Calculated properties

Within r2SCAN+rVV10, TlBi₂O₄Br in P4/nbm is found to have a volume of 17.2 Å³/atom.